Simulation summary

1. high-temperature clinoenstatite (magnesium metasilicate) [C2/c]: derived from diffusion Monte Carlo on cohesion (with LDA's fixed nodes) and from the RPA on formation and cohesion (on r2SCAN's orbitals) RPA underestimation of the cohesive energy 0.26 eV atom⁻¹
2. sodium hydrogen cyanamide [Pbcm]: derived from diffusion Monte Carlo on cohesion (with LDA's fixed nodes) and from the RPA on formation and cohesion (on r2SCAN's orbitals) RPA underestimation of the cohesive energy 0.22 eV atom⁻¹